DFT results

Compound & System & Functional & Remark & Result \\
\hline
non-crystalline In-Ga oxide of metal composition In:Ga = 1:5 & 15 O atoms (those within 4 Å of the defect) at an O vacancy holding two H (charge 0; as two H on metals; the missing O was bonded to 3 Ga; nearest metals Ga at 2.0 Å, Ga at 2.0 Å, Ga at 2.5 Å, Ga at 3.2 Å and Ga at 3.6 Å) & DFT (r2SCAN) & not checked against measurements; a learned potential made the glass & mean initial-state O 1s binding-energy shift (relative to the same atoms without the defect) -0.09 eV \\
amorphous InGaZnO4 (cooled at 270 K/ps) & 10 O atoms (those within 4 Å of the defect) at interstitial H (charge -1; as H on metal; nearest metals Ga at 1.7 Å, In at 2.0 Å, In at 2.7 Å, Ga at 3.1 Å and Ga at 3.1 Å) & DFT (r2SCAN) & not checked against measurements; a learned potential made the glass; usually not the lowest form at this charge; without the cell's charged background, about 0.2 eV higher per unit of positive charge & mean initial-state O 1s binding-energy shift (relative to the same atoms without the defect) -0.20 eV \\
Ti3AlC(001)/a-HfO2/Ti3AlC(001) MIM structure & model's 2 O atoms bonded to two Hf and one Al in the amorphous HfO2 in a stack & PBEsol on r²SCAN geometries & atoms' shifts narrowly missed their lab check; one small model of the interface; the stack's own moments are left out; the shift's zero is unsure by a few tenths of an eV & mean initial-state O 1s binding-energy shift (relative to the mean line 3 to 5.5 Å from the metal in the amorphous HfO2) -0.42 eV; lowest initial-state O 1s binding-energy shift (relative to the mean line 3 to 5.5 Å from the metal in the amorphous HfO2) -0.75 eV; highest initial-state O 1s binding-energy shift (relative to the mean line 3 to 5.5 Å from the metal in the amorphous HfO2) -0.09 eV \\
amorphous multicomponent oxide with In, Ga and Zn cations in a mole ratio of 2:1:1 & 12 non-hydroxyl O atoms (those within 4 Å of the defect) at interstitial H (charge +1; as a hydroxyl; nearest metals In at 2.6 Å, In at 2.8 Å, Ga at 2.8 Å, In at 2.9 Å and Ga at 3.1 Å) & DFT (r2SCAN) & not checked against measurements; a learned potential made the glass; without the cell's charged background, about 0.2 eV higher per unit of positive charge & mean initial-state O 1s binding-energy shift (relative to the same atoms without the defect) 0.19 eV \\
amorphous multicomponent oxide with In, Ga and Zn cations in a mole ratio of 2:3:1 & 12 O atoms (those within 4 Å of the defect) at an O vacancy (charge +2; the missing O was bonded to 2 Ga and 1 Zn; nearest metals Zn at 1.6 Å, Ga at 2.4 Å, Ga at 2.7 Å, Zn at 3.5 Å and Ga at 3.5 Å) & DFT (r2SCAN) & not checked against measurements; a learned potential made the glass; without the cell's charged background, about 0.2 eV higher per unit of positive charge & mean initial-state O 1s binding-energy shift (relative to the same atoms without the defect) 0.05 eV \\
non-crystalline In-Zn oxide of metal composition In:Zn = 2:1 & 11 O atoms (those within 4 Å of the defect) at interstitial H (charge -1; as H on metal; nearest metals Zn at 1.6 Å, In at 2.1 Å, In at 3.1 Å, In at 3.6 Å and Zn at 3.6 Å) & DFT (r2SCAN) & not checked against measurements; a learned potential made the glass; usually not the lowest form at this charge; without the cell's charged background, about 0.2 eV higher per unit of positive charge & mean initial-state O 1s binding-energy shift (relative to the same atoms without the defect) -0.13 eV \\
non-crystalline Ga-Zn oxide of metal composition Ga:Zn = 1:1 & 12 non-hydroxyl O atoms (those within 4 Å of the defect) at interstitial H (charge -1; as a hydroxyl; nearest metals Ga at 2.5 Å, Ga at 2.5 Å, Zn at 2.5 Å, Zn at 2.6 Å and Zn at 2.8 Å) & DFT (r2SCAN) & not checked against measurements; a learned potential made the glass; metals trap two of the electrons, and in HSE06 such forms are almost never as stable as charge +1; without the cell's charged background, about 0.2 eV higher per unit of positive charge & mean initial-state O 1s binding-energy shift (relative to the same atoms without the defect) -0.13 eV \\
HfO2/SiO2 gate stack on Si(110) & model's 8 O atoms bonded to four Hf in the amorphous HfO2 in a stack & PBEsol on HSE06 geometries & atoms' shifts narrowly missed their lab check; one small model of the interface; includes this model's interface dipole & mean initial-state O 1s binding-energy shift (relative to the mean line inside the amorphous SiO2 on the channel's upper face) -0.16 eV; lowest initial-state O 1s binding-energy shift (relative to the mean line inside the amorphous SiO2 on the channel's upper face) -0.28 eV; highest initial-state O 1s binding-energy shift (relative to the mean line inside the amorphous SiO2 on the channel's upper face) -0.02 eV \\
non-crystalline In-Zn oxide of metal composition In:Zn = 1:1 & 11 O atoms (those within 4 Å of the defect) at interstitial H (charge -1; as H on metal; nearest metals In at 1.8 Å, Zn at 2.3 Å, Zn at 2.7 Å, Zn at 2.9 Å and Zn at 3.0 Å) & DFT (r2SCAN) & not checked against measurements; a learned potential made the glass; usually not the lowest form at this charge; includes a lasting rearrangement of the glass; without the cell's charged background, about 0.2 eV higher per unit of positive charge & mean initial-state O 1s binding-energy shift (relative to the same atoms without the defect) -0.02 eV \\
amorphous In-Ga-Zn oxide (In:Ga:Zn = 1:4:1) & 13 O atoms (those within 4 Å of the defect) at an O vacancy holding one H (charge +1; as H on metal; the missing O was bonded to 3 Ga; nearest metals Ga at 1.8 Å, Ga at 2.0 Å, Ga at 2.2 Å, Ga at 3.1 Å and Zn at 3.1 Å) & DFT (r2SCAN) & not checked against measurements; a learned potential made the glass; without the cell's charged background, about 0.2 eV higher per unit of positive charge & mean initial-state O 1s binding-energy shift (relative to the same atoms without the defect) 0.16 eV \\
non-crystalline Ga-Zn oxide of metal composition Ga:Zn = 5:1 & 11 non-hydroxyl O atoms (those within 4 Å of the defect) at interstitial H (charge +1; as a hydroxyl; nearest metals Ga at 2.5 Å, Ga at 2.5 Å, Zn at 2.6 Å, Zn at 2.9 Å and Ga at 3.1 Å) & DFT (r2SCAN) & not checked against measurements; a learned potential made the glass; without the cell's charged background, about 0.2 eV higher per unit of positive charge & mean initial-state O 1s binding-energy shift (relative to the same atoms without the defect) 0.22 eV \\
amorphous In-Ga-Zn oxide (In:Ga:Zn = 4:2:3) & 13 O atoms (those within 4 Å of the defect) at an O vacancy (charge 0; the missing O was bonded to 3 In; nearest metals In at 1.6 Å, In at 2.0 Å, In at 2.2 Å, Ga at 3.0 Å and Zn at 3.2 Å) & DFT (r2SCAN) & not checked against measurements; a learned potential made the glass & mean initial-state O 1s binding-energy shift (relative to the same atoms without the defect) 0.08 eV \\
amorphous multicomponent oxide with In, Ga and Zn cations in a mole ratio of 1:1:4 & 12 O atoms (those within 4 Å of the defect) at an O vacancy holding one H (charge +1; as H on metal; the missing O was bonded to 1 Ga and 3 Zn; nearest metals Ga at 1.7 Å, Zn at 1.9 Å, Zn at 2.5 Å, Zn at 2.6 Å and Zn at 3.2 Å) & DFT (r2SCAN) & not checked against measurements; a learned potential made the glass; includes a lasting rearrangement of the glass; without the cell's charged background, about 0.2 eV higher per unit of positive charge & mean initial-state O 1s binding-energy shift (relative to the same atoms without the defect) 0.03 eV \\
amorphous multicomponent oxide with In, Ga and Zn cations in a mole ratio of 1:3:2 & 12 non-hydroxyl O atoms (those within 4 Å of the defect) at interstitial H (charge -1; as a hydroxyl; nearest metals Ga at 2.3 Å, Zn at 2.5 Å, Ga at 2.8 Å, Zn at 2.8 Å and Ga at 2.9 Å) & DFT (r2SCAN) & not checked against measurements; a learned potential made the glass; metals trap two of the electrons, and in HSE06 such forms are almost never as stable as charge +1; without the cell's charged background, about 0.2 eV higher per unit of positive charge & mean initial-state O 1s binding-energy shift (relative to the same atoms without the defect) 0.04 eV \\
amorphous In-Ga-Zn oxide (In:Ga:Zn = 2:2:1) & 12 O atoms (those within 4 Å of the defect) at interstitial H (charge -1; as H on metal; nearest metals In at 1.9 Å, In at 2.0 Å, Ga at 2.8 Å, Ga at 3.0 Å and In at 3.3 Å) & DFT (r2SCAN) & not checked against measurements; a learned potential made the glass; usually not the lowest form at this charge; without the cell's charged background, about 0.2 eV higher per unit of positive charge & mean initial-state O 1s binding-energy shift (relative to the same atoms without the defect) -0.09 eV \\
metal-insulator-metal stack of monoclinic (001) HfO2 with (111) TiN electrodes & model's 7 O atoms bonded to three Ti and one Hf in the monoclinic HfO2(001) in a stack & PBEsol on r²SCAN geometries & atoms' shifts narrowly missed their lab check; one small model of the interface; the shift's zero is unsure by a few tenths of an eV & mean initial-state O 1s binding-energy shift (relative to the mean line 3 to 5.5 Å from the metal in the monoclinic HfO2(001)) 0.40 eV; lowest initial-state O 1s binding-energy shift (relative to the mean line 3 to 5.5 Å from the metal in the monoclinic HfO2(001)) -0.09 eV; highest initial-state O 1s binding-energy shift (relative to the mean line 3 to 5.5 Å from the metal in the monoclinic HfO2(001)) 0.57 eV \\